DFT results

dimerized (100) surface of Si₀.₅Ge₀.₅ with (2×1) periodicity and one hydrogen atom adsorbed on each dimer atom, O atom (in OH; bonded to H, and to Si of the surface; one of 2 alike) of reacted H2O2 (split into 2 × OH (on Si)), 0.82 nm⁻² coverage
functional: HSE06 ΔSCF on r2SCAN+rVV10 geometries
remark: one random arrangement of the alloy; other products may be lower
core-level O 1s binding energy (from the vacuum level of the adsorbate-free surface, calibrated to one measured line): 536.61 eV

one additional H atom incorporated in an amorphous Ta₄N₅ matrix, in one cell, at the highest saddle of the easiest endless path, with nearby atoms N 1.35, Ta 1.91, Ta 2.03 Å away
functional: r2SCAN meta-GGA
remark: a learned potential made the glass
Bader charge of H: -0.12 e
rough partial volume of H: 3.8 Å³
largest displacement of a host atom (one of Ta): 0.24 Å